Computed values

digadolinium carbide (Gd2C) (space group #166) (-2% [0001] uniaxial strain) was studied in DFT-HSE06, where its average volume per atom equals 23.6 Å³ per atom.